Calculations on Cs$_{2}$RbTlCl$_{4}$ (space group I4/mmm, tetragonal) (-1% [001] uniaxial strain) with PBEsol+D3(BJ) yield a min. optical phonon freq. at Γ (imag. as negative) of -31.34 cm^-1. With PET-OMAD-S (machine-learned potential), we obtain for CrB$_{4}$ (space group Immm, orthorhombic) (biaxially strained by +0.8% in the (001) plane) a min. optical phonon freq. at Γ (imag. as negative) of 423.0 cm^-1.